Formula, Symmetry, Functional, Remark, Result
cubic PtSi, "Pm-3m, no. 221", r²SCAN, -, average DOS within approximately ±0.2 eV of the Fermi level 0.288 states/eV per atom; ⟨vF⟩ 10.87 10⁵ m/s
fcc Pt, -, rSCAN, doubtful, average DOS within approximately ±0.2 eV of the Fermi level 1.760 states/eV per atom